Computed values

BaRh2GeP (space group I4mm, No. 107) by HSE06 (remark: doubtful: it includes the strain energy of another functional's geometry) => formation energy per atom -1.1 eV per atom
Al2Si2SO5 (space group Cm, No. 8) by BEEF-vdW => formation energy per atom -2.4 eV per atom
InGa2Al2P5 (space group I-4m2, No. 119) by PBEsol => formation energy per atom -0.4 eV per atom
NbMoO4 (space group I-4m2) by rMS-RPBEl (remark: doubtful: it includes the strain energy of another functional's geometry) => formation energy per atom -2.0 eV per atom
YPt3As (space group I4mm, No. 107) by HSE06 (remark: doubtful: it includes the strain energy of another functional's geometry) => formation energy per atom -1.0 eV per atom
LaIrZn (space group P-62m, No. 189) by optB88-vdW (remark: doubtful: it includes the strain energy of another functional's geometry) => formation energy per atom -0.7 eV per atom
Sc3FeAg2 (space group Cmmm, No. 65) by SevenNet-0 (machine-learned potential) => formation energy per atom -0.3 eV per atom
Bi5SbSe3Te6 (space group Cm, No. 8), two-dimensional structure, 1 layer thick by PET-OMAD-S+D3(BJ) (machine-learned potential) => formation energy per atom -0.1 eV per atom
RbK4F5 (space group C2/m) by SevenNet-l3i5 (machine-learned potential) => formation energy per atom -2.8 eV per atom
Ti3Ta4NbC4 (space group P3m1) by PBEsol => formation energy per atom -0.7 eV per atom
LuWN3 (space group C2/c) by PBEsol => formation energy per atom -1.0 eV per atom
Sc2BiSe (space group R3m, No. 160) by PET-OMAD-S (machine-learned potential) => formation energy per atom -1.2 eV per atom
Ca4Pt4Si3Ge (space group R3, No. 146) by PBEsol => formation energy per atom -0.9 eV per atom
MgCu2SiTe2S2 (space group Pmn2_1, No. 31) by MACE-MPA-0 (machine-learned potential) => formation energy per atom -0.5 eV per atom
pyrite-type palladium diselenide by vdW-DF-cx (remark: doubtful: it includes the strain energy of another functional's geometry) => formation energy per atom -0.3 eV per atom
Ba3SrPt3 (space group R-3) by rev-vdW-DF2 (remark: doubtful: it includes the strain energy of another functional's geometry) => formation energy per atom -0.7 eV per atom